ScNbMoGa (P4mm), ε_biax = -0.5% in the (110) plane by r2SCAN => mean atomic volume 17.5 Å³ per atom
ErAu5 (F-43m) by r2SCAN => density of states within about 0.2 eV of the Fermi energy 1.720 states/eV per atom, spin polarisation of the electronic states near the Fermi level -71.63 %, largest local magnetic moment (spin contribution) 2.585 μ_B
Zn2Ge2P3Sb (C2) by r2SCAN => average distance from the Sb site to its 4 nearest neighbors 2.588 Å
ordered CuGaS0.5Se1.5 (C2) by optPBE-vdW => formation energy -0.53 eV per atom
BVO4 (I4_1/amd), lattice parameters set to BTaO4 values by r2SCAN => average nearest-neighbor distance 1.588 Å, average distance from the V site to its 8 nearest neighbors 2.047 Å
MnPd2Ga (Fm-3m) by r2SCAN+SOC => density of states within about 0.2 eV of the Fermi energy 0.434 states/eV per atom, largest local magnetic moment (spin contribution) 4.099 μ_B, largest absolute orbital contribution to an atom's magnetic moment 0.009 μ_B
beta-silver aluminate, applied [001]–[010] shear of +1.2% by PBEsol => softest optical mode frequency at q = 0 (negative if unstable) 46.20 cm-1
Sc2YAl2N5 (R-3m) by PET-MAD-S 1.6 (machine-learned potential) (remark: doubtful: the k-mesh, or the interpolation on it, may be too coarse) => average κ_L at 300 K 8.472 W/m·K, c-axis κ_lat at 300 K 7.796 W/m·K, direction-averaged lattice contribution to the thermal conductivity at 300 K with every element isotopically pure 8.473 W/m·K
TaAuZn4 (P6/mmm) by PBEsol (remark: doubtful) => intraband plasma frequency ω_p (E ∥ ab) 4.381 eV
ordered Ti0.5Zr0.5MoSi (I4mm), lattice parameters set to TiZrTa2Si2 values by r2SCAN (remark: without LO-TO splitting) => highest-frequency Γ mode without LO–TO splitting 349 cm-1
Sc2Te (I4/mmm) by HSE06 => density of states within about 0.2 eV of the Fermi energy 0.746 states/eV per atom
V7Mo (I4/mmm) by HSE06 => formation energy -0.04 eV per atom
ordered KBr0.2I0.8 (I4/mmm) by r2SCAN => mean atomic volume 43.0 Å³ per atom
ordered In0.5Ga0.5S0.25Te0.75 (P3m1) by HSEsol => calculated lowest direct bandgap 0.573 eV
Ti5WAu2 (P-4m2) by r2SCAN => density of states within about 0.2 eV of the Fermi energy 0.734 states/eV per atom
Fe2Ni3Pd (P4/mmm) by r2SCAN => isotropic aggregate V_S 2.811 km/s, Debye temperature (elastic) 412.8 K
SrLa2ZrO6 (R-3) by r2SCAN+rVV10 => formation energy -3.61 eV per atom
In3B2As4Sb (R3m) by PET-MAD-S 1.6 (machine-learned potential) => Hill-averaged shear modulus G_H 23.97 GPa, E_Hill 63.91 GPa, C11 83.17 GPa, C12 39.43 GPa, C13 51.65 GPa, C33 152.8 GPa
CsMgAgTe2 (I-4m2) by TASK (remark: doubtful) => direction-averaged hole mass m_h (harmonic mean) 0.652 mₑ
SnGe4Pb (Imm2), under 3 GPa by PBEsol => density of states within about 0.2 eV of the Fermi energy 0.176 states/eV per atom
AgPbBr3 (Pm), +2.4% biaxial strain in the (001) plane, other dimensions held by r2SCAN+rVV10 => E(ε) − E(0) 5.449 meV per atom, average in-plane stress (tensile positive) 0.983 GPa
Ta3As (Pm-3n), lattice parameters set to V3As values by HSEsol => calculated E_gap 0.00 eV
Er2Ni2Sn (Immm), lattice parameters set to Y2Ni2Sn values by HSE06 => density of states within about 0.2 eV of the Fermi energy 0.410 states/eV per atom, spin polarisation of the electronic states near the Fermi level 31.97 %, largest local magnetic moment (spin contribution) 3.074 μ_B
Co9NiIr2 (P-62m) by r2SCAN+rVV10 => net magnetic moment μ 1.48 μB per atom
MgZn3O4 (Cmmm), -1.6% uniaxial strain along [100] by rigid-ion Morse (force field) => E(ε) − E(0) 2.137 meV per atom, tension-positive uniaxial stress -4.728 GPa
MgRuSi2O6 (C2/m) by PBEsol => softest optical mode frequency at q = 0 (negative if unstable) -131.2 cm-1
Mg4RhAu (P4/mmm) by SevenNet-l3i5 (machine-learned potential) (remark: doubtful: it relaxed to a cell whose proportions differ from the given one's by over 8%) => mean atomic volume 17.9 Å³ per atom
NbRu7 (Fmm2) by PBEsol (remark: without LO-TO splitting) => highest-frequency Γ mode without LO–TO splitting 259 cm-1
ZnIn4As4S (R3m) by r2SCAN+rVV10 => mean atomic volume 26.6 Å³ per atom
Hf2TaSe2Te4 (P3m1) by rVV10 => bulk modulus 34 GPa
Ta2CO (P3m1) by r2SCAN+D3(BJ) => density of states within about 0.2 eV of the Fermi energy 0.139 states/eV per atom, orientationally averaged unscreened plasma frequency 2.294 eV, intraband plasma frequency ω_p (E ∥ ab) 2.605 eV, free-carrier plasma energy in the c direction 1.489 eV, direction-averaged resistivity scaling figure of merit (ρ_0λ) 49.14 10⁻¹⁶ Ω m², ρλ perpendicular to the c-axis 38.84 10⁻¹⁶ Ω m²
Ni2PtFe (P4/mmm) by PET-OMat-S (machine-learned potential) => mean atomic volume 12.4 Å³ per atom